Computed values

O replacing N in the TiN(001) / a-HfO2 / TiN(001) stack with 5.2 O atoms per nm² in excess (4.3 Å inside the electrode from interface 1, at a site bonded to 6 Ti, 8.6×10¹³ per cm²) was studied in hybrid DFT (HSE06) (remark: one site in one model), where its Q_Bader(O) equals -1.50 e.
Within hybrid DFT (HSE06), O replacing N in the TiN(001) / a-ZrO2 / TiN(001) stack with 5.2 O atoms per nm² in excess (in the electrode's outer plane at interface 1, at a site bonded to 5 Ti, 8.6×10¹³ per cm²) (remark: one site in one model) is found to have a Q_Bader(O) of -1.38 e.
Within DFT (PBEsol), O on C's site in a stack of monoclinic HfO2(001) between TaC(001) electrodes (1.1 Å from the electrode's outer plane at interface 1, at a site bonded to 1 Hf + 5 Ta, 7.5×10¹³ per cm²) (remark: one site in one model; the defect moves or rebonds away from this site; includes another atom's leaving its site) is found to have a Q_Bader(O) of -1.29 e.